First-principles data

Q: What does rev-vdW-DF2//r²SCAN+rVV10 give for the reaction Hf(C2H5)* + F* + Zn(C2H5)2(g) → Hf(C2H5)2* + ZnF(C2H5)(g) at a top Hf atom (originally bonded to 5 F and 1 O) on amorphous HfO2 with 6.7 F per nm² (1.19 nm² cell) (remark: not checked against measurements; a state may be metastable; one patch of a glass that a learned potential made; the surface is metastable, as it has a lower form)?
A: The reaction energy ΔE for taking up the ligand is 1.37 eV.

Task: estimate the r²SCAN ΔSCF on r²SCAN+rVV10 geometries result for a C atom (in C8H10O2Ru; bonded to O and Ru; one of 2 alike) of the adsorbed product of the step Ru(dmbd)(CO)3 → Ru(dmbd)(CO)2* + CO* (dmbd = 2,3-dimethylbutadiene) on uncovered (111) face of aluminum (coverage 0.91 per nm²) (remark: not checked against measurements; the product may have lower forms).
Answer: C 1s core-level shift (work function of the adsorbate-free surface added) with respect to C bound to O and Ru in gaseous Ru(dmbd)(CO)3 -2.30 eV, initial-state part of the C 1s shift (relative to C bonded to O and Ru in gaseous Ru(dmbd)(CO)3, after adding the adsorbate-free surface's work function) 0.41 eV and final-state (screening) part of the C 1s shift (relative to C bonded to O and Ru in gaseous Ru(dmbd)(CO)3, after adding the adsorbate-free surface's work function) -2.71 eV

Q: What does ωB97M-V//r²SCAN+rVV10 give for the reaction In(Me2amd)* + 2 F* → In vacancy + InF2(Me2amd)(g) (Me2amd = N,N'-dimethylacetamidinate) at a top In atom (originally bonded to 6 F) on (01-12) InF3 (1.17 nm² cell) (remark: not checked against measurements)?
A: The energy to desorb the etch product is 4.89 eV.

Task: estimate the HSE06-D3(BJ)//r²SCAN+rVV10 result for the etch step (*O)2SiF2 + CF2(g) → (*O)SiF2-CF2-*O (CF2 inserting into the Si-O back bond; once the site has reacted with 1 HF) on α-cristobalite SiO2(101) with 4.9 single Si-OH groups per nm² (1.63 nm² cell) (remark: not checked against measurements).
Answer: binding energy of the reactant on the surface before reaction (negative if bound) -0.38 eV and reaction energy from the separated reactants to the product -0.97 eV

Q: What does DD-PBE0 on HSE06 geometries give for F incorporated on the C sublattice adjacent to N incorporated on the C sublattice (F_{C}–N_{C}) in 4H-SiC (4H polytype, charge -1, spin 1/2, on the hexagonal site of C and the quasi-cubic site of C, about C1 symmetry, nucleus: Si with 3 C at 1.88 to 1.96 Å and 1 F at 2.01 Å, with the most spin) (remark: the isotropic part lacks core polarization)?
A: The isotropic ²⁹Si hyperfine parameter A_iso is -335 MHz and the ²⁹Si anisotropic hyperfine parameter b (with A∥ = a + 2b) is -27.4 MHz.

Task: estimate the RPBE//rev-vdW-DF2 result for BHN(CH3)2* → BN(CH3)2* + H* on Mo(321) (remark: not checked against measurements).
Answer: ΔE of reaction with adsorbates at infinite separation -0.44 eV

Task: estimate the rev-vdW-DF2 result for Hf(N(CH3)2)Cp adsorbed on Si-terminated HfSi(210) (axes b < c < a) (remark: this method missed its lab check).
Answer: formation energy referenced to solid Hf and gas-phase CH4, NH3 and H2 4.35 eV

Q: What does r²SCAN+rVV10 give for a free-standing ZrO2 slab (parent phase: monoclinic P21/c, orientation: (-101), cation layers: 8) (with 3 NH3 taken up on each face per 35 Å² cell) (remark: not checked against measurements; some molecules are loosely bound and turn easily; sensitive to the arrangement of H)?
A: The size of the vacuum-level shift from one face to the other is 0.48 eV and the IE shift vs. bare film (from bulk Ev, avg. of both faces) is -2.05 eV.

Q: What does scalar-relativistic r²SCAN give for the Br + Xe system (two neutral atoms in free space) (lowest electronic state found)?
A: The HOMO eigenvalue at an interatomic distance of 0.7 Å is -3.62 eV, the HOMO eigenvalue at an interatomic distance of 0.8 Å is -2.89 eV, the HOMO eigenvalue at an interatomic distance of 0.9 Å is -2.52 eV, the HOMO eigenvalue at an interatomic distance of 1 Å is -2.15 eV, the HOMO eigenvalue at an interatomic distance of 1.1 Å is -1.78 eV and the HOMO eigenvalue at an interatomic distance of 1.2 Å is -1.44 eV.

Task: estimate the r²SCAN+rVV10 result for the reaction SiH4(g) + Cl* → H* + SiH3Cl(g) (exchange with a surface group; the two bonds swap partners) at a surface Si atom on Cl-covered Si(001)-(2×1) whose reaction site has one Ge atom directly underneath (2.36 nm² cell) (remark: not checked against measurements; includes a rearrangement after desorption).
Answer: E_des (product) -0.08 eV

Q: What does RPBE on rescaled r²SCAN geometries give for a free-standing 0.38 nm thick (100) film of Rh (Fm-3m) (2 atomic layers) (remark: not checked against measurements)?
A: The energy per atom relative to the bulk crystal at 0 K is 0.988 eV per atom and the effective surface energy γ_eff at 0 K (excess energy per nominal area) is 2.13 J/m².

Task: estimate the LAK on r²SCAN geometries result for a Ga atom (bonded to 4 O; 3.16 Å from the defect) at interstitial H (charge +1; as a hydroxyl; nearest metals Ga at 2.4 Å, Zn at 2.5 Å, Ga at 3.2 Å, In at 3.3 Å and In at 3.6 Å) in amorphous oxide with a metal composition of In:Ga:Zn = 1:1:2 (remark: such values missed their lab check; a learned potential made the glass).
Answer: ⁷¹Ga quadrupole coupling constant (C_Q) 21.5 MHz

Task: estimate the HSE06-D3(BJ)//r²SCAN+rVV10 with a ωB97M-V cluster correction result for the etch step (*Si)SiHCl2 + H(g) → *Si• + SiH2Cl2(g) (H• breaking the last Si-Si back bond) on Si(111) covered by 1 ML H (one per top Si atom) (1.15 nm² cell) (remark: not checked against measurements).
Answer: energy of reaction between the separated reactants and the separated products -0.81 eV, reaction energy from the separated reactants to the adsorbed products, before desorption -1.17 eV and reaction energy of the product desorption step 0.36 eV

Task: estimate the r²SCAN-D4//ωB97X-D3(BJ) result for the gas-phase dissociation MoMeF4 → MoF4 + CH3 (remark: not checked against measurements).
Answer: bond cleavage energy at 0 K 1.94 eV

Q: What does rev-vdW-DF2 give for gaseous GaC13H36N3Si2, the monomer of Ga2(hmds)2(C7H17N2)2H2 (C7H17N2 has SMILES CN(C)CC(C)(C)C[NH-]) (from the crystal with space group P21/c, 2 formula units per primitive cell)?
A: The total dipole moment μ_tot is 4.35 D.

Task: estimate the ωB97X-D3(BJ) result for the product complex of the gas-phase silylation Mo(CH2CHCH2)Cp(CO)2 + SiH4 → Mo(CH2CHCH2)(SiH3)(CO)2 + CpH (singlet).
Answer: H–C distance (bond formed in the reaction) 1.10 angstrom and Mayer bond order for the hydrogen–carbon bond established in the course of the reaction 0.94

Task: estimate the r²SCAN+rVV10 on r²SCAN geometries result for an added Bi atom in a-Si3N4 (charge +3, Fermi level at mid-gap, mean over cells' lowest sites) (remark: not checked against measurements; a learned potential made the glass; the guest binds to a flaw of the glass in some cells).
Answer: insertion energy relative to bulk Bi 4.73 eV and solution energy relative to a free Bi atom 2.19 eV

Task: estimate the scalar-relativistic r²SCAN result for the Br + Sr system (two neutral atoms in free space) (lowest electronic state found).
Answer: HOMO eigenvalue at an interatomic distance of 0.3 Å -3.35 eV, HOMO eigenvalue at an interatomic distance of 0.35 Å -3.76 eV, HOMO eigenvalue at an interatomic distance of 0.4 Å -3.26 eV, HOMO eigenvalue at an interatomic distance of 0.45 Å -2.94 eV, HOMO eigenvalue at an interatomic distance of 0.5 Å -2.80 eV and HOMO eigenvalue at an interatomic distance of 0.6 Å -4.17 eV

Q: What does HISS give for V_O + N near the interface of a-SiO2 on a-InGaZnO4 (0.3 Å into the amorphous SiO2 from interface 1) (remark: one site in one model; a metastable level in HSE06; includes a wider rearrangement of the stack; the same calculation in HSE06 missed its lab check)?
A: The trap energy ET − EV for the +3/+2 transition, with respect to the a-InGaZnO4 valence band is 2.70 eV, the trap energy ET − EV for the +2/+1 transition, with respect to the a-InGaZnO4 valence band is 1.59 eV, the trap energy ET − EV for the +1/0 transition, with respect to the a-InGaZnO4 valence band is 2.52 eV and the trap energy ET − EV for the 0/-1 transition, with respect to the a-InGaZnO4 valence band is 2.67 eV.

Q: What does HSE06 on r²SCAN geometries give for an O atom (bonded to 3 In and 1 Ga; to 2 In and 1 Ga without the defect; 3.55 Å from the defect) at interstitial H (charge +1; as a hydroxyl; nearest metals In at 2.7 Å, Ga at 2.7 Å, In at 2.7 Å, Ga at 2.8 Å and In at 2.9 Å) in amorphous In-Ga oxide (In:Ga = 1:1) (remark: such values missed their lab check; a learned potential made the glass; includes a lasting rearrangement of the glass)?
A: The ¹⁷O QCC (C_Q) is -2.40 MHz.

Q: What does r²SCAN + T-matrix and Boltzmann transport give for F at a substitutional site (F_{C}) in cubic diamond (C) (charge +2, 1 unpaired electron, no free-carrier scattering, 1e20 defects/cm³, 300 K, relaxation-time approximation) (remark: this method missed its lab check on dopants that give free carriers; leaves out scattering by the defect's spin or reorientation)?
A: The 50% accumulation frequency of the lattice thermal conductivity is 5.4 THz and the cutoff phonon mean free path for 50% accumulation of κ_lat is 1500 nm.

Q: What does r2SCAN give for an O atom (bonded to 2 Ga and 1 Zn; 2.67 Å from the defect) at an O vacancy holding one H (charge -1; as H on metal; the missing O was bonded to 1 Ga and 2 Zn; nearest metals Zn at 1.9 Å, Ga at 2.0 Å, Zn at 2.1 Å, Ga at 2.6 Å and Zn at 2.9 Å) in a-InGaZnO4 (remark: such values missed their lab check; a learned potential made the glass; metals trap two of the electrons, and in HSE06 such forms are almost never as stable as charge +1; includes a lasting rearrangement of the glass)?
A: The ¹⁷O QCC (C_Q) is 4.51 MHz and the quadrupolar asymmetry parameter ηQ is 0.63.

Q: What does r²SCAN+rVV10//rev-vdW-DF2 give for an adlayer of NiCp on Si-terminated NiSi2(111) (1.54 nm² cell) (remark: not checked against measurements; the surface itself rearranges; at best metastable in rev-vdW-DF2)?
A: The mean reaction energy per adsorbate for forming the adlayer from Ni(s), CH4(g) and H2(g), at 5.2 nm⁻² is 6.55 eV.

Task: estimate the LDA result for antipolar orthorhombic (Pbca) Hf0.5Zr0.5O2 (clamped to the polar phase's (111) plane at -2% biaxial strain, in its own lowest orientation, one quasi-random Hf16Zr16O64 cell) (remark: not checked against measurements).
Answer: calculated Eg 4.0 eV

Task: estimate the PBEsol + Boltzmann transport with a constant mean free path result for HfRuP (P-62m) (r2SCAN structure) (remark: the same calculation in r2SCAN missed its lab check; so anisotropic that a polycrystal's value can lie far from the mean).
Answer: apparent carrier concentration from the magnitude of the mean Hall coefficient at 295 K 0.788 ×10²² cm⁻³ and Hall mobility per nm of mean free path at 295 K 5.03 cm²/(V s)

Q: What does transition-state theory on r²SCAN+rVV10 give for the reaction [C2H5O]* + HfCl4 → Cl* + [C2H5O]HfCl3 at a full inhibitor layer of ethanol (bound by EtOH → C2H5O* + ½ H2; 6.7 per nm²) on clean (110) facet of W (1.48 nm² cell, gas at 10 Pa) (remark: not checked against measurements; a higher saddle may lie on the way; a lower path may exist; an unconfirmed saddle; with estimated vibrations)?
A: The lg(A/s⁻¹) for the forward reaction of the adsorbed reactant, T = 250 °C is 11.8 and the log10 of the rate constant from the adsorbed state in s⁻¹ at 250 °C is -5.8.

Task: estimate the optB88-vdW//r²SCAN+rVV10 result for the reaction [C2H4O]H* + MoO2Cl2 → [C2H4O]MoO2Cl* + HCl at a full inhibitor layer of ethanol (bound by EtOH → C2H5O* + ½ H2; 4.2 per nm²), less one molecule per cell, on clean (111) facet of Pt (1.67 nm² cell) (remark: not checked against measurements).
Answer: adsorbed-product state energy with respect to the isolated reactants -0.37 eV and E(separated products) − E(separated reactants) -0.24 eV

Q: What does HSE06+rVV10 on r²SCAN+rVV10 geometries give for single K atom on free-standing ML 1H-WS2 with one empty S column (remark: not checked against measurements)?
A: The barrier to cross the sheet from its landing position is 9.05 eV.

Q: What does transition-state theory on HSE06-D3(BJ)//r²SCAN+rVV10 give for H2O adsorbed on a full inhibitor layer of acetic acid (bound by AcOH + OH* → C2H3O2* + H2O; 5.4 per nm²) on amorphous Al2O3 with 7.2 OH per 100 Å² of surface (1.11 nm² cell, gas at 10 Pa) (remark: r2SCAN+rVV10 missed its lab check on layers' densities and losses; one patch of a glass that a learned potential made; the slab has a lower form)?
A: The log10 of the equilibrium site occupancy (fraction of sites) by the intact molecule at 250 °C, neglecting reactions is -4.8.

Task: estimate the LAK on r²SCAN geometries result for an H atom (neighbours Ga at 1.61 Å (which has 3 O), Zn at 1.96 Å (4 O); nearest O at 2.46 and 2.60 Å) at interstitial H (charge -1; as H on metal; nearest metals Ga at 1.6 Å, Zn at 2.0 Å, Zn at 2.8 Å, Zn at 2.9 Å and Zn at 3.1 Å) in amorphous oxide of Ga and Zn in the atomic ratio 1:5 (remark: such values missed their lab check, which had only other elements; a learned potential made the glass; usually not the lowest form at this charge; includes a lasting rearrangement of the glass).
Answer: C_Q(²H) 0.077 MHz and quadrupolar asymmetry parameter ηQ 0.06

Task: estimate the r2SCAN result for an O atom (bonded to 2 In and 2 Zn; 2.88 Å from the defect) at an O vacancy (charge 0; the missing O was bonded to 3 In and 1 Zn; nearest metals In at 1.7 Å, In at 1.8 Å, In at 2.7 Å, Zn at 2.7 Å and In at 3.6 Å) in amorphous oxide with a metal composition of In:Ga:Zn = 5:1:3 (remark: such values missed their lab check; a learned potential made the glass).
Answer: ¹⁷O QCC (C_Q) 2.86 MHz and quadrupolar asymmetry parameter ηQ 0.65

Task: estimate the transition-state theory on r²SCAN+rVV10 result for the reaction Si-N + H2 → Si-H + H-N of one molecule with one Si-N bond in H-containing amorphous SiBCN (8 at.% H, simulated as Si28B24N54C8H10) (at one 1.77 Å bond picked as typical, with the attacked Si bonded to 4 N, and the leaving N to 1 B and 2 Si at angles of 110° and 130° to the bond) (remark: not checked against measurements; the glass is a bond-switching model; this glass's gap and easiest reactions may be those of defects; the highest of 2 saddles; the attacked bond doesn't fully break; no tunnelling or back reaction).
Answer: base-10 logarithm of the unimolecular rate constant in s⁻¹ for reaction of the pre-reactive complex at 400 °C -12.6, log10(r/s⁻¹) for the per-bond rate r at 400 °C and an equilibrium gas pressure of 1 bar -15.5, base-10 logarithm of the unimolecular rate constant in s⁻¹ for reaction of the pre-reactive complex at 900 °C -3.2 and log10(r/s⁻¹) for the per-bond rate r at 900 °C and an equilibrium gas pressure of 1 bar -6.2